Calculated properties

Within harmonic transition-state theory on r²SCAN+rVV10//rev-vdW-DF2, the CH3C(CH2)CCH* ⟶ CH2C(CH2)CCH* + H* dissociation on the mixed Ru/Si-terminated (110) facet of RuSi (CsCl type) (remark: the same calculation in rev-vdW-DF2 missed its lab check on barriers) is found to have a log10 of the forward rate coefficient in s⁻¹ at 200 °C of 0.2, a log10 of the forward rate coefficient in s⁻¹ at 300 °C of 2.5, a log10 of the forward rate coefficient in s⁻¹ at 400 °C of 4.1, a log10(k_rev/s⁻¹) at 300 °C, per site at unit coverages of 8.8 and a base-10 logarithm of the reactive sticking coefficient at 300 °C of 0.0.